First-principles data

At the rev-vdW-DF2 level, rock salt indium phosphide(110) in No. 225 (thickness t = 9.7 Å) shows a computed Eg of 0.00 eV. Measurements on bulk InP (sphalerite, F-43m) find a band gap of 1.3 eV. At the DFT-PBE level, molybdenum diphosphide in No. 36 shows a near-Fermi-level density of states (DOS, window half-width ≈ 0.2 eV) of 0.166 states/eV per atom. At the PET-OMat-S (machine-learned potential) level, CCr₂NNb₂(110) in No. 99 (thickness t = 4.3 Å) shows an E_surf of 1.72 J/m^2. At the DFT-PBE level, the (110) face of vanadium cobalt silicide VCoSi in No. 216 (thickness t = 3.8 Å) shows a workfunction of 4.37 eV. At the DFT-PBE level, a Sc_Ti center in titanium aluminide in No. 187 (on 1 of 18 sublattice sites) (remark: doubtful: it includes the strain energy of another functional's geometry) shows a substitution energy of 0.28 eV. At the DFT-PBEsol level, a (100)-oriented film of C₅SiTa₆ (approx. thickness: 10 Å, orientation: {110} (parent cubic basis), substitution: Mo for outermost Ta) shows a workfunction of 4.42 eV. At the DFT-r2SCAN level, Li2Ga2S3O in Pc (remark: doubtful: it includes the strain energy of another functional's geometry) shows an energy relative to the composition-weighted average of LiGaO₂ and LiGaS₂ in their Pna21 forms of 32.58 meV atom⁻¹. At the DFT-PBEsol level, an Al_Ge center (site 2 of 3) in ordered WGe₀.₇₅Si₁.₂₅ in No. 38 (on 1 of 6 sublattice sites) shows a substitution energy of -0.51 eV. At the WC level, a neutral Ga vacancy in α-Ga2O3 in R-3c (40-atom cell, Ga-rich) (remark: doubtful: it includes the strain energy of another functional's geometry) shows a formation enthalpy of 9.36 eV. At the DFT-PBE level, As₂BIn₃Sb₂ in No. 38 shows a near-Fermi-level density of states (DOS, window half-width ≈ 0.4 eV) of 0.137 states/eV per atom. At the DFT-PBE level, an I_Se center in famatinite-type Cu₃SbSe₄ (on 1 of 16 sublattice sites) shows a substitution energy of 0.30 eV. At the PET-OMat-S (machine-learned potential) level, a Co_Cr center in molybdenum chromium nitride Mo₃CrN₄ in No. 164 (on 1 of 4 sublattice sites) shows a substitution energy of 1.03 eV. According to DFT-PBEsol, AlAs₂Ga₂P(010) in No. 8 (thickness t = 7.9 Å) has an ionization potential of 5.24 eV. According to DFT (LDA), Zn substituting for Al (next to 3 Al and 11 Li) in Li5Al4 in C2/m (1 in 32) (remark: doubtful: it includes the strain energy of another functional's geometry) has a substitution energy of -0.04 eV. According to RPBE, Li₂N₈Pt₃S in No. 166 has a computed Eg of 0.00 eV. According to revPBE, the (110) surface of rock-salt ScN in Fm-3m (6.3 Å film) has an ionization potential of 2.91 eV. According to DFT-PBE, the Pd-Pb compound PdPb₂ in No. 140 has a cell parameter a of 7.019 Å and a c-axis lattice parameter of 5.938 Å. In experiments on it, a = 6.849, c = 5.833 Å (CuAl2 type, X-ray diffraction). According to DFT-r2SCAN, a B_C center in CGeSi₂ in No. 186 (on 1 of 8 sublattice sites) has a near-Fermi-level density of states (DOS, window half-width ≈ 0.4 eV) of 0.128 states/eV per atom. According to PET-OMat-S+D3(BJ) (machine-learned potential), ordered Sn₂.₅Ge₀.₅C₂ in No. 82 has a formation energy per atom of 0.68 eV atom⁻¹. According to PBE+D3, CdSe₂Te₂Zn₃ in No. 35 has a computed Eg of 0.79 eV. According to DFT-PBEsol, the (110) surface of chalcopyrite CdSiAs2 in I-42d (6.3 Å film) has an ionization potential of 5.14 eV. According to DFT-PBE, the indium titanium fluoride InTiF₄ in No. 215 has a formation energy per atom of -2.64 eV atom⁻¹. At the DFT-PBE level, Ge5SiN8 in I-4 (remark: doubtful) shows a formation energy per atom of -0.09 eV atom⁻¹. According to vdW-DF-C09, the (101̄0) face of Ti-Ga compound Ti₂Ga in No. 194 (thickness t = 15.5 Å) (remark: doubtful: it includes the strain energy of another functional's geometry) has an E_surf of 2.55 J/m^2.